Simulation summary

When holes in Rb3TlO3 (P21/c) is calculated with r2SCAN + SOC (remark: The holes are so heavy that they may hop rather than move in bands, which the calculation assumes), the 900 K Seebeck coefficient when doped to 1e+18 carriers per cubic centimeter is 886 μV K⁻¹, the 900 K Seebeck coefficient when doped to 1e+19 carriers per cubic centimeter is 689 μV K⁻¹, the 900 K Seebeck coefficient when doped to 1e+20 carriers per cubic centimeter is 491 μV K⁻¹ and the 900 K Seebeck coefficient when doped to 1e+21 carriers per cubic centimeter is 293 μV K⁻¹.